DFT results

Formula & Case & Theory & Remark & min. principal dielectric constant (static) & Intermediate principal value of the static permittivity tensor & Highest principal value of the static permittivity tensor \\
\hline
LaAlO3 with the perovskite structure & (111)-oriented single-domain R-3c film, misfit strain u_m = +2%, pseudocubic axes ordered a ≤ b ≤ c, 0 K, fixed-strain boundary conditions & DFT (PBEsol) & not checked against measurements & 27.7 & 27.8 & 30.3 \\
BaCeO3 with the perovskite structure & Pnma cell relaxed at zero pressure then held fixed, pseudocubic frame with a ≤ b ≤ c, single-domain state at 0 K & r²SCAN+rVV10 with PBEsol's Born charges and ε∞ & - & 25.4 & 27.5 & 28.7 \\
Be-doped rock-salt MgO (4 Be replacing Mg in 16 formula units) & one quasi-random cell, (001) film clamped to the lattice of TiN, space group P1, pseudocubic axes a ≤ b, single domain at 0 K and fixed strain & DFT (PBEsol) & the same calculation in r2SCAN+rVV10 missed its lab check; r2SCAN+rVV10 misses the rise in permittivity seen in real (Be,Mg)O films & 9.30 & 9.78 & 11.9 \\
Ruddlesden-Popper-type Sr4Ti3O10 with zirconium substituting for 1 of the titanium atoms in 2 formula units & stress-free, space group C2/m, the ideal Ruddlesden-Popper cell's axes a ≤ b, single domain at 0 K and fixed strain & DFT (LDA) & the same calculation in r2SCAN+rVV10 missed its lab check & 39.9 & 129 & 133 \\
(111) rs-MgO/rs-BeO SL & 4 and 2 cation planes in turn, stress-free, space group Cm, pseudocubic axes a ≤ b ≤ c, single domain at 0 K and fixed strain & DFT (LDA) & not checked against measurements; the rock-salt cell is partly reconstructed; functionals give different space groups; r2SCAN+rVV10 misses the rise in permittivity seen in real (Be,Mg)O films & 8.11 & 11.2 & 11.3 \\
rutile-phase TiO2 in which, per 8 formula units, N occupies 2 of the O sites and 1 O site is left empty & lowest-energy ordering found, stress-free Imm2 structure, ideal rutile setting with a ≤ b, clamped single-domain response at 0 K & DFT (LDA) & the same calculation in r2SCAN+rVV10 missed its lab check; undoped rutile TiO2 comes out much too soft & 50.2 & 61.2 & 84.1 \\
TiO2 with a rutile-type crystal structure & (101) film at -2% biaxial strain, space group P21/c, the ideal rutile cell's axes, single domain at 0 K and fixed strain & DFT (PBEsol) & the same calculation in r2SCAN+rVV10 missed its lab check; functionals disagree over twofold along one direction; undoped rutile TiO2 comes out much too soft & 190 & 218 & 570 \\
SrHfO3 with the perovskite structure & Pnma cell relaxed at zero pressure then held fixed, pseudocubic frame with a ≤ b ≤ c, single-domain state at 0 K & DFT (PBEsol) & - & 27.6 & 31.0 & 31.4 \\
perovskite CaTiO3 with 1 Ti replaced by Sc and 1 O by F in a supercell of 8 formula units & most favorable arrangement found, cell and ions relaxed, space group P1, pseudo-cubic axes with a ≤ b ≤ c, monodomain fixed-strain response at 0 K & r²SCAN+rVV10 with PBEsol's Born charges and ε∞ & this method missed its lab check; functionals disagree on how polar it is; the cell is polar, so this may be a frozen ferroelectric's response; r2SCAN+rVV10 overestimates undoped CaTiO3's permittivity & 118 & 137 & 239 \\
TiO2 (anatase, 8 f.u.) with Ti partially replaced by 1 La and 1 Ta & most stable configuration found, cell and ions fully relaxed, P1 symmetry, ideal anatase axes (a ≤ b), single-domain response at fixed strain, T = 0 K & DFT (LDA) & the same calculation in r2SCAN+rVV10 missed its lab check; the cell is polar, so this may be a frozen ferroelectric's response & 24.7 & 40.8 & 76.1 \\
YAlO3 with the perovskite structure & Pnma cell relaxed at zero pressure then held fixed, pseudocubic frame with a ≤ b ≤ c, single-domain state at 0 K & r²SCAN+rVV10 with PBEsol's Born charges and ε∞ & - & 16.2 & 16.4 & 17.4 \\
perovskite SrTiO3 & (111) film at +2% biaxial strain, space group P1, pseudocubic axes a ≤ b ≤ c, single domain at 0 K and fixed strain & DFT (LDA) & the same calculation in r2SCAN+rVV10 missed its lab check; a very soft mode makes the permittivity uncertain normal to the film; functionals disagree over twofold along one direction; functionals give different space groups; the cell is polar, so this may be a frozen ferroelectric's response; omits the quantum motion that keeps real SrTiO3 non-polar & 130 & 209 & 670 \\
perovskite CaTiO3 with 2 Ca replaced by La and 2 Ti by Sc in a supercell of 8 formula units & single quasirandom supercell, lattice fixed at its zero-stress parameters, P1 symmetry, a ≤ b ≤ c in pseudocubic notation, single-domain state at 0 K & DFT (LDA) & the same calculation in r2SCAN+rVV10 missed its lab check; the perovskite cell's tilts and polarity may come from its cation order; a very soft mode makes the permittivity uncertain along one axis; functionals disagree on how polar it is; the cell is polar, so this may be a frozen ferroelectric's response; r2SCAN+rVV10 overestimates undoped CaTiO3's permittivity & 65.3 & 114 & 630 \\
TiO2:Sc,P (rutile, 1 Sc_Ti + 1 P_Ti in 8 f.u.) & lowest-energy config. found, zero-stress cell, s.g. Cm, ideal-rutile axes a ≤ b, monodomain, const. strain, 0 K & DFT (PBEsol) & the same calculation in r2SCAN+rVV10 missed its lab check; a very soft mode makes the permittivity uncertain along one axis; the cell is polar, so this may be a frozen ferroelectric's response; undoped rutile TiO2 comes out much too soft & 83.6 & 131 & 193 \\
rutile TiO2 with 2 Ga_Ti and 1 V_O per 8-f.u. cell & lowest in energy of the configurations sampled, zero-stress P1 structure, undistorted rutile axes a ≤ b, monodomain at 0 K with strain held fixed & DFT (PBEsol) & the same calculation in r2SCAN+rVV10 missed its lab check; functionals disagree on whether it's polar; the cell is polar, so this may be a frozen ferroelectric's response; undoped rutile TiO2 comes out much too soft & 55.9 & 93.5 & 133 \\
LaLuO3 with the perovskite structure & (001)-oriented film under -1% biaxial strain, space group P21/m, pseudocubic axes with a ≤ b, single domain, 0 K, constant strain & r²SCAN+rVV10 with PBEsol's Born charges and ε∞ & not checked against measurements & 24.5 & 29.4 & 30.9 \\
TiO2 (anatase, 8 f.u.) with Ti partially replaced by 1 Y and 1 Ta & most stable configuration found, cell and ions fully relaxed, P1 symmetry, ideal anatase axes (a ≤ b), single-domain response at fixed strain, T = 0 K & DFT (LDA) & the same calculation in r2SCAN+rVV10 missed its lab check; the cell is polar, so this may be a frozen ferroelectric's response & 21.7 & 49.2 & 155 \\
rutile TiO2 with 2 Ga for Ti and 1 O vacancy in 8 formula units & lowest arrangement found, (101) film clamped to the lattice of RuO2, space group P1, the ideal rutile cell's axes, single domain at 0 K and fixed strain & DFT (LDA) & the same calculation in r2SCAN+rVV10 missed its lab check; for one orientation of the dopants; undoped rutile TiO2 comes out much too soft & 47.9 & 71.3 & 112 \\
SrTiO3/LaAlO3 superlattice (perovskite structure, (110) orientation) & 1 and 1 cation planes in turn, stress-free, space group Pmma, pseudocubic axes a ≤ b, single domain at 0 K and fixed strain & DFT (PBEsol) & the same calculation in r2SCAN+rVV10 missed its lab check; its symmetry isn't settled; omits the quantum motion that keeps real SrTiO3 non-polar & 25.3 & 51.9 & 55.9 \\
TiO2:Al,H (rutile, 1 Al_Ti + 1 H_i in 8 f.u.) & most stable configuration considered, (001) epilayer with +2% biaxial strain, P1 symmetry, undistorted rutile axes ordered so that a ≤ b, one domain, fixed cell, 0 K & r²SCAN+rVV10 with PBEsol's Born charges and ε∞ & this method missed its lab check; undoped rutile TiO2 comes out much too soft & 66.3 & 98.9 & 149 \\
rutile TiO2 with 1 Ca_Ti and 1 V_O per 16-f.u. cell & lowest arrangement found, stress-free, space group Fmm2, the ideal rutile cell's axes a ≤ b, single domain at 0 K and fixed strain & DFT (LDA) & the same calculation in r2SCAN+rVV10 missed its lab check; the rutile cell can't hold a distortion that may lower it; the cell is polar, so this may be a frozen ferroelectric's response; undoped rutile TiO2 comes out much too soft & 40.4 & 134 & 242 \\
Ca-doped SrTiO3 perovskite (4 Ca replacing Sr per 8 f.u.) & one quasi-random cell, (110) film at +2% biaxial strain, space group P1, pseudocubic axes a ≤ b, single domain at 0 K and fixed strain & r²SCAN+rVV10 with PBEsol's Born charges and ε∞ & this method missed its lab check; the perovskite cell's tilts and polarity may come from its cation order; for one orientation of the dopants; the cell is polar, so this may be a frozen ferroelectric's response; omits the quantum motion that keeps real SrTiO3 non-polar & 37.2 & 109 & 189 \\
BaSnO3 with the perovskite structure & (111)-oriented single-domain C2/c film, misfit strain u_m = -2%, pseudocubic axes ordered a ≤ b ≤ c, 0 K, fixed-strain boundary conditions & DFT (PBEsol) & not checked against measurements; its symmetry isn't settled & 18.1 & 18.8 & 20.5 \\
rutile TiO2 with 2 P for Ti and 2 N for O in 8 formula units & lowest arrangement found, stress-free, space group C2, the ideal rutile cell's axes a ≤ b, single domain at 0 K and fixed strain & r²SCAN+rVV10 with PBEsol's Born charges and ε∞ & this method missed its lab check; the rutile cell is partly reconstructed; the cell is polar, so this may be a frozen ferroelectric's response; undoped rutile TiO2 comes out much too soft & 16.8 & 24.3 & 51.8 \\